formula; space group; theory; result
Al4(P2S6)3; C2; r²SCAN and r²SCAN+rVV10; static dielectric constant κ 9.0
NbOI2; C2; r²SCAN and r²SCAN+rVV10; "electronic dielectric constant 6.85; ionic permittivity 6.90; refraction index 2.62; refractive index anisotropy (Δn) 0.625; optical reflectivity at photon energies below Eg 0.200; electronic part of the polarisability (αel) 17.1 Å³ per formula unit"